Crystal & Space group & Case & Method & Remark & Result \\
\hline
hydroxylated anatase TiO2 (001) facet with 4.7 singly coordinated OH groups per nm² & - & N atom (bonded to H and 2 C) of intact adsorbed imidazole, coverage 0.78 per nm² & r2SCAN ΔSCF on r2SCAN+rVV10 geometries & not checked against measurements; the real surface's full reconstruction is left out & core-level N 1s binding-energy shift (relative to N bonded to H and 2 C in gaseous imidazole) 0.37 eV; initial-state part of the N 1s shift (relative to N bonded to H and 2 C in gaseous imidazole) 1.60 eV; final-state (screening) part of the N 1s shift (relative to N bonded to H and 2 C in gaseous imidazole) -1.23 eV \\
Si3N4/Al0.25Ga0.75N system (polar Al0.25Ga0.75N orientations) & - & N atom (bonded to 4 Si at 1.75 to 1.99 Å; 2.8 Å from the defect's centre; 4.2 Å into the amorphous Si3N4 from the interface at the N face (000-1) of Al0.25Ga0.75N) at interstitial H (charge +1; 4.7 Å into the amorphous Si3N4 from the interface at the N face (000-1) of Al0.25Ga0.75N) in a stack & HSE06 ΔSCF & atoms' shifts narrowly missed their lab check; one small model of the interface & E_B(N 1s, with defect) − E_B(N 1s, same atom without defect) 2.15 eV \\
clean AlN(10-10) & - & N atom (bonded to 2 C and Hf, and to Al of the surface; one of 2 alike) of adsorbed HfCp(NMe2)3 (with a ligand detached from its metal), coverage 0.59 per nm² & r2SCAN ΔSCF on r2SCAN+rVV10 geometries & not checked against measurements; partly dissociated, with a bond stretched by over 18%; at best metastable, as a reacted form is lower & N 1s CLS referenced to N bonded to 2 C and Hf in free CpHf(NMe2)3, average of 3 like atoms 0.86 eV; initial-state N 1s chemical shift relative to N bonded to 2 C and Hf in gaseous HfCp(NMe2)3, averaged over 3 such sites 1.77 eV; ΔE_FS, final-state part of the N 1s CLS referenced to N bound to 2 C and Hf in gaseous CpHf(NMe2)3, mean of 3 such atoms -0.91 eV \\
bare β-Si3N4(10-10) & - & N atom (bonded to H and 2 C, and to Si of the surface) of intact adsorbed HNMe2, coverage 0.76 per nm² & HSE06 ΔSCF on r2SCAN+rVV10 geometries & not checked against measurements; a bond of the surface opens & N 1s BE shift relative to N bonded to H and 2 C in gaseous HNMe2 3.21 eV \\
bare Si(100) slab with p(2×2) dimer buckling & - & N atom (bonded to H, C and Si, and to Si of the surface) of intact adsorbed SiH2(NHtBu)2, coverage 0.42 per nm² & HSE06 ΔSCF on r2SCAN+rVV10 geometries & not checked against measurements; at best metastable, as a reacted form is lower & core-level N 1s binding-energy shift (relative to N bonded to H, C and Si in gaseous SiH2(NHtBu)2) 1.17 eV \\
clean m-HfO2(-111) & - & N atom (bonded to 2 C and Zr, and to Hf of the surface; one of 2 alike) of intact adsorbed Zr(NMe2)4, coverage 0.76 per nm² & r2SCAN ΔSCF on r2SCAN+rVV10 geometries & not checked against measurements & N 1s core-level shift relative to N bonded to 2 C and Zr in gas-phase Zr(NMe2)4 -0.03 eV; initial-state effect on the N 1s XPS shift from N bound to 2 C and Zr in the free Zr(NMe2)4 molecule 0.92 eV; screening contribution to the N 1s binding-energy shift relative to N bonded to 2 C and Zr in tetrakis(dimethylamido)zirconium vapour -0.95 eV \\
clean Cu(110) surface & - & N atom (in H3N2; bonded to H and N, and to 2 Cu of the surface) of the adsorbed product of the step N2H4 → NHNH2* + H* (N2H4 dissociates at a bond to H), coverage 0.93 per nm² & r2SCAN ΔSCF on r2SCAN+rVV10 geometries & not checked against measurements; the product may have lower forms & N 1s binding energy shift with respect to N bound to 2 H and another N in gaseous N2H4 (adsorbate-free surface's work function added) -2.71 eV; nitrogen 1s binding energy shift excluding final-state relaxation (measured from N with 2 H and one N as bonded neighbours in N2H4 vapour, aligned to the vacuum level by adding the adsorbate-free work function) 1.27 eV; final-state term of the N 1s CLS (ref. N bound to 2 H and N in N2H4 gas, adsorbate-free surface WF added) -3.98 eV \\
hydroxylated monoclinic ZrO2(-111) surface (4.5 bridging OH/nm²) & - & N atom (bonded to 2 C and Si) of intact adsorbed SiH3(NiPr2), coverage 0.75 per nm² & PBEsol ΔSCF on r2SCAN+rVV10 geometries & not checked against measurements; a bond of the surface opens & N 1s core-level shift with respect to gaseous SiH3(NiPr2) (its N bound to 2 C and Si) -1.68 eV \\
bare amorphous InGaZnO4 & - & N atom (in C10H30N5Ta; bonded to 2 C and Ta, and to Ga of the surface; one of 2 alike) of reacted Ta(NMe2)5 (split into C8H24N4Ta (on Ga and O) and C2H6N (on Ga)), coverage 0.86 per nm² & HSE06 ΔSCF on r2SCAN+rVV10 geometries & not checked against measurements; one small patch, and a learned potential made the glass; other products may be lower & N 1s core-level shift vs. N bonded to 2 C and Ta in gas-phase Ta(NMe2)5, averaged over 5 such atoms 1.41 eV \\
Cl-terminated Si0.5Ge0.5(100)-(2×1) (one Cl per dimer atom) & - & N atom (in C8H24HfN4; bonded to 2 C and Hf, and to Si of the surface) of reacted Hf(NMe2)4 (turned into C8H24ClHfN4 (with Cl from the slab, on Si)), coverage 0.82 per nm² & PBEsol ΔSCF on r2SCAN+rVV10 geometries & not checked against measurements; one random arrangement of the alloy; other products may be lower & N 1s core-level shift with respect to N bound to 2 C and Hf in gas-phase Hf(NMe2)4 1.36 eV \\
dehydrated amorphous SiO2 with strained, exposed Si sites and 1.4 free OH/nm² & - & N atom (bonded to 2 C and Hf, and to Si of the surface; one of 2 alike) of intact adsorbed HfCp(NMe2)3, coverage 0.69 per nm² & r2SCAN ΔSCF on r2SCAN+rVV10 geometries & not checked against measurements; one small patch, and a learned potential made the glass; the surface is metastable, as it has a lower form; partly dissociated, with a bond stretched by over 18% & N 1s CLS referenced to N bonded to 2 C and Hf in free CpHf(NMe2)3, average of 3 like atoms 2.01 eV; initial-state N 1s chemical shift relative to N bonded to 2 C and Hf in gaseous HfCp(NMe2)3, averaged over 3 such sites 2.60 eV; ΔE_FS, final-state part of the N 1s CLS referenced to N bound to 2 C and Hf in gaseous CpHf(NMe2)3, mean of 3 such atoms -0.59 eV \\
Al0.25Ga0.75N grown pseudomorphically on GaN(0001) & - & N atom (bonded to 4 Ga at 1.92 to 1.97 Å; 3.2 Å from the defect's centre; 6.1 Å into the GaN from the interface at the N face (000-1) of GaN) at an N vacancy (charge -1; 6.2 Å into the GaN from the interface at the N face (000-1) of GaN) in a stack & r2SCAN ΔSCF on HSE06 geometries & atoms' shifts narrowly missed their lab check; one small model of the interface; the alloy is an ordered stand-in & N 1s binding energy shift referenced to the average in the interior of defect-free GaN -0.60 eV \\
ZnSe & - & vacancy-N pair (VSe–NSe), charge -1, atom: N with 4 Zn at 1.91 to 1.98 Å, part of the defect & HSE06 ΔSCF on r2SCAN geometries & such values missed their lab check & N 1s binding energy minus that of nitrogen substituting for selenium in charge state -1 0.15 eV \\
Al2SiO5 on (0001)-oriented GaN & - & N atom (bonded to 4 Ga at 1.89 to 2.04 Å; 1.9 Å from the defect's centre; 1.5 Å into the GaN from the interface at the Ga face (0001) of GaN) at a Ga dangling bond (backed by three N) (charge +1; 1.2 Å into the GaN from the interface at the Ga face (0001) of GaN) in a stack & r2SCAN ΔSCF on HSE06 geometries & atoms' shifts narrowly missed their lab check; one small model of the interface & E_B(N 1s, with defect) − E_B(N 1s, same atom without defect) 1.01 eV \\
Ge(100)-(2×1) with every dimer capped by one OH and one H, the OH groups aligned on one side of the row & - & N atom (in C6H18N3Sn; bonded to 2 C and Sn; one of 3 alike) of the adsorbed product of the step O-H* + Sn(NMe2)4 → O-Sn(NMe2)3* + HNMe2, coverage 0.78 per nm² & HSE06 ΔSCF on r2SCAN+rVV10 geometries & not checked against measurements; the product may have lower forms & XPS chemical shift of N 1s relative to nitrogen bonded to 2 C and Sn in gaseous tetrakis(dimethylamino)tin -0.34 eV \\
bare RuAl(110) & - & N atom (in C2H5N; bonded to 2 C, and to Al and Ru of the surface) of reacted Ta(NMe2)5 (split into C8H24N4Ta (on Al and Ru), C2H5N (on Al and Ru) and H (on Ru)), coverage 1.00 per nm² & RPBE ΔSCF on r2SCAN+rVV10 geometries & not checked against measurements; other products may be lower & core-level N 1s binding-energy shift (relative to N bonded to 2 C and Ta in gaseous Ta(NMe2)5, a mean over 5 such atoms, after adding the adsorbate-free surface's work function) 0.61 eV \\
Si3N4/GaN system (polar GaN orientations) & - & N atom (bonded to 3 Si at 1.70 to 1.78 Å; 1.8 Å from the defect's centre; 3.7 Å into the amorphous Si3N4 from the interface at the N face (000-1) of GaN) at a Si dangling bond (backed by three N) (charge 0; spin moment 1 μB; 5.1 Å into the amorphous Si3N4 from the interface at the N face (000-1) of GaN) in a stack & PBEsol ΔSCF on HSE06 geometries & atoms' shifts narrowly missed their lab check; one small model of the interface; the mean of any spin-split line; includes this model's interface dipole & N 1s binding energy shift referenced to the average in the interior of defect-free GaN -0.08 eV \\
Ru(0001), with a full layer of H in fcc hollows & - & N atom (in C16H40N4Ta, which has no bond to the surface; bonded to H, 2 C and Ta) of reacted Ta(NtBu)(NEt2)3 (turned into C16H40N4Ta (with H from the slab, with no bond to the surface)), coverage 0.63 per nm² & r2SCAN ΔSCF on r2SCAN+rVV10 geometries & not checked against measurements; other products may be lower; the hole is probably overscreened in this small cell & core-level N 1s binding-energy shift (relative to N bonded to 2 C and Ta in gaseous Ta(NtBu)(NEt2)3, after adding the adsorbate-free surface's work function) 2.99 eV; final-state (screening) part of the N 1s shift (relative to N bonded to 2 C and Ta in gaseous Ta(NtBu)(NEt2)3, after adding the adsorbate-free surface's work function) -1.00 eV \\
SiO2/Al0.25Ga0.75N system (polar Al0.25Ga0.75N orientations) & - & N atom (bonded to 1 Al at 1.93 Å, 1 Si at 1.97 Å and 3 Ga at 1.97 to 2.31 Å; bonded to the added Si; 3.6 Å into the Al0.25Ga0.75N from the interface at the metal face (0001) of Al0.25Ga0.75N) at a Ga dangling bond (backed by three N) with Si in place of the Ga (charge +2; 1.6 Å into the Al0.25Ga0.75N from the interface at the metal face (0001) of Al0.25Ga0.75N) in a stack & r2SCAN ΔSCF on HSE06 geometries & atoms' shifts narrowly missed their lab check; one small model of the interface & N 1s binding energy shift referenced to the average in the interior of defect-free Al0.25Ga0.75N 1.47 eV \\
clean Al(111) surface & - & N atom (bonded to 2 C and Zr, and to Al of the surface; one of 2 alike) of intact adsorbed Zr(NMe2)4, coverage 0.91 per nm² & r2SCAN ΔSCF on r2SCAN+rVV10 geometries & not checked against measurements & N 1s XPS chemical shift vs. N bonded to 2 C and Zr in gas-phase Zr[N(CH3)2]4 (adsorbate-free surface work function added) -0.14 eV; initial-state part of the N 1s shift (relative to N bonded to 2 C and Zr in gaseous Zr(NMe2)4, after adding the adsorbate-free surface's work function) 1.75 eV; final-state (screening) part of the N 1s shift (relative to N bonded to 2 C and Zr in gaseous Zr(NMe2)4, after adding the adsorbate-free surface's work function) -1.89 eV \\
GaN & - & Hg substitutional on Ga (HgGa), charge -1, atom: N with 3 Ga at 1.89 to 1.90 Å and 1 Hg at 2.23 Å, 2.2 Å from the defect & HSE06 ΔSCF on r2SCAN geometries & such values missed their lab check & N 1s core-level shift relative to the perfect crystal -1.02 eV \\
(111)Si/Si3N4 structure & - & N atom (bonded to 2 H at 1.03 to 1.04 Å and 2 Si at 1.82 to 1.83 Å; bonded to the added H; 3.0 Å into the amorphous Si3N4 from the interface) at interstitial H (charge +1; 3.3 Å into the amorphous Si3N4 from the interface) in a stack & HSE06 ΔSCF & atoms' shifts narrowly missed their lab check; one small model of the interface & core-level shift (CLS) of N 1s from its mean binding energy inside the pristine (defect-free) amorphous Si3N4 3.02 eV \\
bare zinc-blende ZnS(110) & - & N atom (bonded to 2 H and C, and to Zn of the surface; donating an H bond to S) of intact adsorbed aniline, coverage 0.82 per nm² & HSE06 ΔSCF on r2SCAN+rVV10 geometries & not checked against measurements & N 1s binding energy shift relative to N bonded to 2 H and C in gas-phase aniline 0.39 eV \\
clean GaAs(110) & - & N atom (bonded to 2 C and Si; one of 2 alike) of intact adsorbed SiH(NMe2)3, coverage 0.74 per nm² & r2SCAN ΔSCF on r2SCAN+rVV10 geometries & not checked against measurements & N 1s BE shift relative to N coordinated to 2 C and one Si in tris(dimethylamino)silane (TDMAS) vapor 0.25 eV; initial-state contribution to ΔE_B(N 1s), referenced to the N site with one Si and 2 C neighbors in HSi[N(CH3)2]3(g) 1.51 eV; ΔBE_FS(N 1s) vs. N bonded to 2 C and Si in gas-phase HSi(NMe2)3 -1.26 eV \\
(001)Si/Si2N2O structure & - & N atom (bonded to 1 H at 1.02 Å and 2 Si at 1.75 Å; 4.6 Å from the defect's centre; 4.6 Å into the amorphous Si2N2O from the other interface) at an O vacancy (charge 0; 2.8 Å into the amorphous Si2N2O from the interface) in a stack & PBEsol ΔSCF on HSE06 geometries & atoms' shifts narrowly missed their lab check; one small model of the interface & core-level shift (CLS) of N 1s from its mean binding energy inside the pristine (defect-free) amorphous Si2N2O 0.53 eV; initial-state N 1s CLS vs. the mean line of the defect-free a-Si2N2O interior 0.28 eV; core-hole screening part of the nitrogen 1s XPS peak shift from the mean position inside the defect-free amorphous Si2N2O layer 0.25 eV \\
hexagonal BN & - & vacancy-Si pair (VN–SiB), at the measured lattice, charge +2, atom: N with 2 B at 1.43 to 1.46 Å and 1 Si at 1.70 Å, 1.7 Å from the defect & PBEsol ΔSCF on r2SCAN geometries & such values missed their lab check & N 1s core-level shift relative to the perfect crystal 1.63 eV \\
clean Pt(111) surface & - & N atom (in C6H18N3Si; bonded to 2 C and Si) of reacted SiH(NMe2)3 (split into C6H18N3Si (on Pt) and H (on Pt)), coverage 0.94 per nm² & r2SCAN ΔSCF on r2SCAN+rVV10 geometries & not checked against measurements; other products may be lower; the hole is probably overscreened in this small cell & ΔBE(N 1s) vs. N bonded to 2 C and Si in SiH(NMe2)3(g) (adsorbate-free surface work function added) 0.44 eV; final-state (screening) part of the N 1s shift (relative to N bonded to 2 C and Si in gaseous SiH(NMe2)3, after adding the adsorbate-free surface's work function) -1.80 eV \\
bare NiSi(010), in the setting Pnma, whose b is the shortest axis & - & N atom (bonded to 3 C, and to Si of the surface) of intact adsorbed NMe3, coverage 0.89 per nm² & PBEsol ΔSCF on r2SCAN+rVV10 geometries & not checked against measurements; the thin slab distorts; the surface is metastable, as it has a lower form & core-level N 1s binding-energy shift (relative to N bonded to 3 C in gaseous NMe3, after adding the adsorbate-free surface's work function) 1.00 eV \\
bare Pd(111) & - & N atom (in H3N2; bonded to 2 H and N, and to Pd of the surface) of the adsorbed product of the step N2H4 → NHNH2* + H* (N2H4 dissociates at a bond to H), coverage 0.95 per nm² & RPBE ΔSCF on r2SCAN+rVV10 geometries & not checked against measurements; the product may have lower forms & N 1s binding energy shift with respect to N bound to 2 H and another N in gaseous N2H4 (adsorbate-free surface's work function added) -0.60 eV \\
zinc-blende InP & F-43m & N on P's site next to interstitial H, charge +1, atom: N with 1 H at 1.03 Å and 3 In at 2.25 Å, part of the defect & HSE06 ΔSCF on r2SCAN geometries & such values missed their lab check; one k-point can split like atoms by about 0.3 eV & N 1s binding energy minus that of nitrogen substituting for phosphorus in charge state 0 0.90 eV \\
Al2O3 on (0001)-oriented GaN & - & N atom (bonded to 3 Ga at 1.84 to 1.85 Å; 2.2 Å from the defect's centre; 3.5 Å into the GaN from the interface at the N face (000-1) of GaN) at a Ga vacancy (charge -3; 4.2 Å into the GaN from the interface at the N face (000-1) of GaN) in a stack & HSE06 ΔSCF & atoms' shifts narrowly missed their lab check; one small model of the interface; the glass has partly ordered & E_B(N 1s, with defect) − E_B(N 1s, same atom without defect) -2.58 eV \\
clean W(110) surface & - & N atom (in C2H6N; bonded to 2 C, and to 2 W of the surface) of the adsorbed product of the step Ta(NMe2)5 → Ta(NMe2)4* + NMe2*, coverage 0.88 per nm² & r2SCAN ΔSCF on r2SCAN+rVV10 geometries & not checked against measurements; the product may have lower forms & core-level N 1s binding-energy shift (relative to N bonded to 2 C and Ta in gaseous Ta(NMe2)5, a mean over 5 such atoms, after adding the adsorbate-free surface's work function) 0.80 eV; initial-state part of the N 1s shift (relative to N bonded to 2 C and Ta in gaseous Ta(NMe2)5, a mean over 5 such atoms, after adding the adsorbate-free surface's work function) 2.85 eV; final-state (screening) part of the N 1s shift (relative to N bonded to 2 C and Ta in gaseous Ta(NMe2)5, a mean over 5 such atoms, after adding the adsorbate-free surface's work function) -2.05 eV \\